Calculated properties

Within PBEsol ΔSCF on r²SCAN+rVV10 geometries, a surface Si atom (bonded to H, 3 Co and 3 Si; 0.1 Å below the adsorbate-free surface's top heavy atom) beside reacted SiH2(NHtBu)2 (split into C8H21N2Si (on Co and Si) and H (on Co and Si)) on bare CoSi2(111), ending in a Si-Co-Si trilayer (coverage 0.91 per nm²) (remark: its lab check passed, but had no case like this; other products may be lower) is found to have a Si 2p3/2 binding energy (referenced to the Fermi level, calibrated to one measured line) of 99.30 eV and an EB(Si 2p3/2) − EB(substrate Si 2p3/2) of -0.28 eV.
Within HSE06 ΔSCF on r²SCAN+rVV10 geometries, a surface Si atom (bonded to 4 N, and to O of the adsorbate; 1.7 Å below the adsorbate-free surface's top heavy atom) beside intact adsorbed Hf(OMe)4 on amorphous Si3N4 surface with 4.3 NH2 and 4.3 NH groups per nm² (θ = 0.86 nm⁻²) (remark: its lab check passed, but had no case like this; one small patch, and a learned potential made the glass; the surface is metastable, as it has a lower form) is found to have a Si 2p3/2 binding energy (referenced to the vacuum level of the adsorbate-free surface, calibrated to one measured line) of 105.69 eV and an EB(Si 2p3/2) − EB(substrate Si 2p3/2) of 0.42 eV.
Within PBEsol ΔSCF on r²SCAN+rVV10 geometries, a surface Si atom (bonded to 4 Ni and Si, and to O of the adsorbate; 0.1 Å above the adsorbate-free surface's top heavy atom) beside intact adsorbed CF3COOH on bare NiSi(010), in the setting Pnma, whose b is the shortest axis (coverage 0.89 per nm²) (remark: its lab check passed, but had no case like this; the thin slab distorts; the surface is metastable, as it has a lower form; at best metastable, as a reacted form is lower) is found to have a Si 2p3/2 binding energy (referenced to the Fermi level, calibrated to one measured line) of 100.09 eV and an EB(Si 2p3/2) − EB(substrate Si 2p3/2) of 0.32 eV.
Within r²SCAN ΔSCF on r²SCAN+rVV10 geometries, a surface Si atom (bonded to 3 Si, and to O of the adsorbate; 0.5 Å below the adsorbate-free surface's top heavy atom) beside intact adsorbed W(CO)6 on clean Si(100)-p(2×2) with buckled dimers (θ = 0.85 nm⁻²) (remark: its lab check passed, but had no case like this; at best metastable, as a reacted form is lower) is found to have a Si 2p3/2 binding energy (referenced to the vacuum level of the adsorbate-free surface, calibrated to one measured line) of 104.90 eV, an EB(Si 2p3/2) − EB(substrate Si 2p3/2) of 0.65 eV, an initial-state contribution to the Si 2p3/2 core-level shift relative to the substrate peak of 0.55 eV and a final-state relaxation term in BE(Si 2p3/2) − BE(substrate Si 2p3/2) of 0.10 eV.